First-principles data

| Formula | Symmetry | Case | Functional | Remark | Result | lab value |
|---|---|---|---|---|---|---|
| PdH2S4O14 | P2_1/c, monoclinic | - | r2SCAN+rVV10, by a search for non-collinear orders | - | total magnetic moment allowing for noncollinear order 2.00 μB per formula unit | - |
| Al2B | P2/m | - | r²SCAN | - | density ρ 2.79 g/cm^3; energy relative to competing phases 45 meV atom⁻¹; E_coh 4.44 eV/atom; total DOS at the Fermi energy 0.26 per eV per atom | - |
| PmS2 | P2_1/c, monoclinic | - | HSE06 | 4f levels left out | calculated minimum direct band gap 1.75 eV | - |
| CoInTeO5 | P2_1/m, monoclinic | - | r2SCAN+U+rVV10 | - | average volume per atom 12.7 Å^3/atom | - |
| NaFe2SbO6 | Pbcm | (010) surface | r2SCAN+U | - | surface energy σ 1.07 J/m2 | - |
| NaMoRe2O6 | P-1, triclinic | spin-paired calculation | r²SCAN | - | E_form -1.76 eV/atom | - |
| Sr2Gd2O5 | C2/m, monoclinic | - | r²SCAN | - | E_form -3.34 eV/atom | - |
| Ba3Re2O9 | R-3m, rhombohedral | - | HSE06 | - | calculated energy gap 0.96 eV | - |
| Cu5BO3Se | P1, triclinic | - | r2SCAN+rVV10 | - | average volume per atom 13.2 Å^3/atom | - |
| MgNi5As4 | P-1, triclinic | - | r2SCAN+rVV10 | - | density ρ 7.33 g/cm^3; energy relative to competing phases 65 meV atom⁻¹; E_coh 4.18 eV/atom; total DOS at the Fermi energy 0.48 per eV per atom | - |
| Rh(NO3)3 | R-3c, rhombohedral | wavelength: 589 | HSE06 with independent particles, at long wavelengths | - | HSE06 independent-particle refractive index in the long-wavelength limit 1.68; long-wavelength birefringence in the independent-particle approximation with HSE06 bands 0.235 | - |
| α-quartz germanium dioxide | P3_121, trigonal | - | r2SCAN+U+rVV10 | - | density ρ 4.39 g/cm^3 | density 4.23 g/cm³ (hexagonal, 298 K) |
| NiSi3 | R-3m, rhombohedral | - | r²SCAN | - | E_form -0.06 eV/atom | - |
| GaTiSbO6 | P2_12_12_1, orthorhombic | - | r2SCAN+rVV10 | - | calculated energy gap 2.30 eV | - |
| Mo3CrC3 | Amm2, orthorhombic | - | r²SCAN | - | magnetization M 0.00 μ_B/atom | - |
| MnGaSi | P4/nmm, tetragonal | - | r²SCAN | - | magnetization M 0.75 μ_B/atom | - |
| ScAuSi | F-43m, cubic | - | HSE06 | - | calculated minimum direct band gap 1.92 eV | - |
| Hf6Zr2C | P-3m1, trigonal | - | r²SCAN | - | magnetization M 0.00 μ_B/atom | - |
| Nb6BiSb(2 1 1) | F4_132, cubic | - | r²SCAN | - | surface energy σ 1.94 J/m2 | - |
| NaGaSn | P6_3mc, hexagonal | start: HSE06 | G0W0 from HSE06 with spin-orbit coupling | - | energy margin of the topological classification (G0W0) 0.69 eV; signed inversion gap at the G0W0 level (negative when bands are inverted) -0.69 eV; lasting inversion energy from one-shot GW -0.69 eV | - |
| Sr2RuO5 | Pnma, orthorhombic | - | r²SCAN | - | average volume per atom 13.3 Å^3/atom | - |
| FeCrO3 | R-3, rhombohedral | - | r2SCAN+U | - | average volume per atom 10.7 Å^3/atom | - |
| Y6Fe3Ni | Cm, monoclinic | - | r²SCAN | - | density ρ 5.27 g/cm^3; energy relative to competing phases 99 meV atom⁻¹; E_coh 4.33 eV/atom; total DOS at the Fermi energy 0.78 per eV per atom | - |
| ordered Cs0.75Li0.25Ge | Pnma, orthorhombic | - | HSE06 | - | calculated energy gap 1.62 eV | - |
| magnesium metasilicate | R32, rhombohedral | - | DD-r2SCANH | - | smallest vertical gap relative to the band gap Eg, both from DD-r2SCANH 0.18 eV | - |
| PdGeF6 | Fm-3m, cubic | - | HSE06 | - | E_form -2.11 eV/atom | - |
| PbMgCd4O2(OH)6F4 | Pm, monoclinic | start: HSE06 | GW (G0W0 from HSE06) | - | calculated energy gap 3.66 eV | - |
| RuIr11 | Cmmm, orthorhombic | - | r²SCAN | - | compression modulus 376 GPa | - |
| LaYGa2O6 | C2/c, monoclinic | - | r2SCAN+rVV10 | - | E_form -3.03 eV/atom | - |
| RbK2P | Fm-3m, cubic | - | LAK | - | density ρ 2.60 g/cm^3; energy relative to competing phases 18 meV atom⁻¹ | - |
| Pt2TiGe | Fm-3m | - | r²SCAN | - | magnetization M 0.00 μ_B/atom | - |
| NiFe2B2N2Se2S | Pc, monoclinic | - | r²SCAN | - | average volume per atom 17.0 Å^3/atom | - |